diamond cubic Si [Fd-3m], As on Si's site next to Pt on Si's site, charge -1, spin 1, about C3v symmetry, nucleus: Si with 4 Si at 2.35 to 2.36 Å, 5.99 Å from the atom with the most spin, mean of 3 alike | r2SCAN on HSE06 geometries (remark: the ground state is unsure; sensitive to the k-mesh; rough, as it's sensitive to the k-mesh; the isotropic part lacks core polarization) | isotropic ²⁹Si hyperfine coupling a: -6.40 MHz | axial ²⁹Si hyperfine coupling b (A∥ = a + 2b): -0.94 MHz
4H-SiC [P63mc], vacancy of Si next to interstitial F, 4H polytype, charge -2, spin 1/2, on the quasi-cubic site of Si, about Cs symmetry, nucleus: Si with 4 C at 1.83 to 1.90 Å, 1.83 Å from the atom with the most spin | r2SCAN on HSE06 geometries (remark: the isotropic part lacks core polarization) | isotropic ²⁹Si hyperfine coupling a: 31.4 MHz | axial ²⁹Si hyperfine coupling b (A∥ = a + 2b): 1.11 MHz